Computed values

When KAg₂VO₄ (I4̄2m, No. 121) is calculated with DFT-PBEsol, the mean atomic volume is 14.8 A^3/atom. We ran rev-vdW-DF2 on In₃GaTeSe₃ (Pm, No. 6) and found that its mean atomic volume is 30.2 A^3/atom.